Calculated properties

- potassium neptunium oxide KNp$_4$O$_{12}$ in C2/m, No. 12: r2SCAN+U calculated energy gap including spin-orbit interaction 1.17 eV
- cesium thallium scandium iodide CsTl$_2$ScI$_6$ in R3, No. 146: r2SCAN+rVV10 E$_{form}$ -1.17 eV per atom
- magnesium cadmium zinc oxide Mg$_6$CdZnO$_8$ in P4/mmm, No. 123: r2SCAN energy spacing of the two uppermost valence bands 1.12 eV
- La2BiSe in R-3m: r2SCAN+rVV10 (remark: metallic, and in good metals electrons carry most of the heat) Pugh's ductility index (B/G) 1.83, longitudinal speed of sound 3.85 km/s, transverse sound velocity 2.16 km/s, mean sound velocity v$_m$ 2.41 km/s, Debye temperature (Θ$_D$) 226 K, minimum lattice thermal conductivity κ$_{min}$ 0.45 W/m·K